DFT results

* gas-phase reaction SFCl⁻ → SCl⁻ + F: ωB97M-V//ωB97X-D3(BJ) (remark: not checked against measurements) dissociation energy at 0 K 2.85 eV
* TaCl2(NH2) + Cl channel of gas-phase TaCl3(NH2) dissociation: ωB97M-V//ωB97X-D3(BJ) (remark: not checked against measurements; a ground state's spin is unsure; spin-contaminated) bond dissociation energy at 0 K 4.41 eV
* amorphous InGaZnO4 (cooled at 3 K/ps), In atom (bonded to 6 O; 3.40 Å from the defect) at an O vacancy holding two H (charge +2; as one H on metal and a hydroxyl; the missing O was bonded to 3 Ga; nearest metals Ga at 1.6 Å, Ga at 2.1 Å, Ga at 2.7 Å, Ga at 2.9 Å and In at 3.4 Å): HSE06 on r²SCAN geometries (remark: such values missed their lab check, which had only other elements; a learned potential made the glass; includes a lasting rearrangement of the glass) quadrupole coupling C_Q of ¹¹⁵In -176 MHz
* O vacancy near the interface in HfO2/SiO2/Si(001), 2.1 Å into the amorphous SiO2 from interface 3, the second interface of SiO2 with HfO2, total charge 0, reaction: Si-Si + H2 → Si-H + H-Si: r²SCAN (remark: one path at one site in one model; only H's modes are counted; not checked against measurements) zero-point correction to the forward barrier (with hydrogen) 0.010 eV, zero-point correction to the forward barrier (with deuterium) 0.007 eV, zero-point correction to the reverse barrier (with hydrogen) -0.106 eV, zero-point correction to the reverse barrier (with deuterium) -0.075 eV, zero-point correction to the reaction energy (with hydrogen) 0.117 eV, zero-point correction to the reaction energy (with deuterium) 0.083 eV
* reaction Ni(iPr-amd)* → Ni(CH3CH(CH3)NC(CH3)NC(CH3)CH3)* + H* on Ni-terminated δ-Ni2Si(100) (axes b < a < c), iPr-amd: N,N'-diisopropylacetamidinate: RPBE//rev-vdW-DF2 (remark: this method puts whole depositions too far uphill) reaction energy (each species adsorbed separately) -0.22 eV
* OH-terminated amorphous Al2O3 (7.2 OH nm⁻²), surface Al atom (bonded to 4 O, and to Cl of the adsorbate; 1.5 Å below the adsorbate-free surface's top heavy atom) beside reacted HCl (split into Cl (on Al) and H (on O)), areal coverage of 0.90 per square nanometer: r²SCAN ΔSCF on r²SCAN+rVV10 geometries (remark: its lab check passed, but had no case like this; one small patch, and a learned potential made the glass; the surface is metastable, as it has a lower form; its calibration, in a metal, may not carry over; other products may be lower) core-level Al 2p3/2 binding energy (from the vacuum level of the adsorbate-free surface, calibrated to one measured line) 79.94 eV
* uncovered (111) face of copper, N atom (in C2H6N; bonded to 2 C, and to 2 Cu of the surface) of the adsorbed product of the step SiMe3(NMe2) → SiMe3* + NMe2*, areal coverage of 1.14 per square nanometer: r²SCAN on r²SCAN+rVV10 geometries (remark: the product may have lower forms) Bader charge of N (ground state) -1.11 e, Bader charge of N (with the core hole, counting its charge) -1.15 e, adsorbate's gain of Bader electrons with the core hole (which overstates the charge transfer) 0.64
* gas-phase reaction Y(EtCp)3 + NH3 → Y(EtCp)2(NH2) + EtCpH: r²SCAN-D4//PBE0-D3(BJ) (remark: not checked against measurements; the saddle lies below the separated products; the barrier from the reactants' complex may be much higher) activation enthalpy at 298 K (one step, from separated reactants) 38.2 kJ/mol